At the HSE06 level, Au₃GeSb(100) surface in P1̄ (8.5 Å film) shows a calculated E_g of 0.00 eV.
According to AM05, ZnLaSi(110) surface in I4₁md (4.5 Å film) has a calculated E_g of 0.00 eV.
According to HSE06, Au₂NiLa₂(010) surface in C2/m (4.0 Å film) has a calculated E_g of 0.00 eV.
According to r²SCAN+D3(BJ), niobium(V) oxide in Pmmn has a calculated E_g of 2.73 eV. Experiment gives Nb2O5 (phase not stated) a band gap of 3.4 eV (approximate).
According to r2SCAN, Ca2YO3 in C2/m has a calculated E_g of 0.00 eV.
At the HSE06 level, GeTe2 in P41212 shows a calculated E_g of 1.09 eV. Experiment gives GeTe2 (phase not stated) an optical gap of 0.81 eV (film, annealed at 160 °C, partly crystallised, Tauc plot).
According to HISS, the (010) surface of Ba2N2At in C2/c (8.8 Å film) has a calculated E_g of 1.17 eV.
According to HSE06, ZnCuLa₄(110) surface in P4/mmm (7.9 Å film) has a calculated E_g of 0.00 eV.
According to PBEsol+DMFT, WVTaSi₆ in Fmm2 has a calculated E_g of 0.00 eV.
According to HISS+SOC, Zn₃CdTe₄(010) surface in Cm (10.9 Å film) has a calculated E_g of 2.53 eV.
At the BEEF-vdW level, η-AuSn4 in Ccce shows a calculated E_g of 0.00 eV.
According to r2SCAN, PbCs₂Cl₂At₂(100) surface in I4/mmm (8.5 Å film) has a calculated E_g of 2.57 eV.
At the HSE06 level, Ta5Cr in Cmmm shows a calculated E_g of 0.00 eV.
According to evGW@r²SCAN, Ga8P2As4BiSb in I-42m has a calculated E_g of 1.03 eV.
According to HSE06, Cd₂Au₄Ca(100) surface in I4/mmm (7.1 Å film) has a calculated E_g of 0.00 eV.
According to r²SCAN50, InS₂ in C2/m has a calculated E_g of 3.77 eV.
According to HSE06, the (001) surface of CaBi2O4 in C2/m (6.1 Å film) has a calculated E_g of 3.47 eV.
According to HSE06, Ni₂PtB(010) surface in Cmcm (8.3 Å film) has a calculated E_g of 0.00 eV.
At the HSE06 level, the (110) surface of In2PSb in Amm2 (9.1 Å film) shows a calculated E_g of 0.00 eV.
According to HSE06, CoRuMgSi(110) surface in F4̄3m (10.3 Å film) has a calculated E_g of 0.00 eV.
At the HSE06 level, a (11-20) film of Y₂AsSb (about 8 Å thick (on the ordered crystal's own axes)) (remark: doubtful) shows a calculated E_g of 0.23 eV.
At the HSE06 level, AlCuNi₂(100) surface in I4/mmm (7.4 Å film) shows a calculated E_g of 0.00 eV.
According to PBEsol, Cs2NiCl5 in I4mm has a calculated E_g of 0.51 eV.
According to LDA, the (110) surface of La3CuO6 in P2/m (6.3 Å film) has a calculated E_g of 0.90 eV.